Computed values

Within HSE06 ΔSCF on r2SCAN+rVV10 geometries, a C atom (in C5H5Ni; bonded to H, 2 C and Ni; one of 5 alike) of the adsorbed product of the step Si-H* + NiCp2 → Si-Ni(C5H5)* + CpH on 2×1-reconstructed Si(100) slab with both atoms of every dimer singly H-terminated (0.85 nm⁻² coverage) (remark: not checked against measurements; the product may have lower forms; less sure, as electrons probably drifted into a level that the hole pulls down) is found to have a core-level C 1s binding-energy shift (relative to C bonded to 4 H in gaseous CH4) of -1.60 eV.